Pd2CuAg7 (Pm) by r²SCAN → ΔE$_{f}$ -0.03 eV atom⁻¹